Computed values

Crystal	Theory	Remark	ΔE_rxn (species adsorbed separately) [eV]
the reaction TiBr3* → TiBr2* + Br* on Si-terminated C54-TiSi2(111)	r²SCAN+rVV10//rev-vdW-DF2	this method puts whole depositions too far uphill	-0.09